Computed values

| crystal | case | theory | remark | energy of the reaction's starting structure, taking the isolated uncharged passivated site plus NH₃ in vacuum as zero [eV] | energy of the transition state with respect to a lone neutral passivated site and a free NH₃ molecule [eV] | final-state energy relative to the isolated neutral passivated site and gas-phase NH₃ [eV] |
|---|---|---|---|---|---|---|
| unsaturated bond on a Ga atom bonded to three N atoms, close to the interface of Al₂O₃ on Al₀.₂₅Ga₀.₇₅N(0001) | 0.9 Å into the Al0.25Ga0.75N from interface 1, the Ga face, (0001), of Al0.25Ga0.75N against Al2O3, total charge 0, reaction: Ga-H + NH3 → Ga-NH2 + H2 | r²SCAN+rVV10 | one path at one site in one model; an end point may not be fully relaxed; not checked against measurements | 0.81 | 1.56 | 0.83 |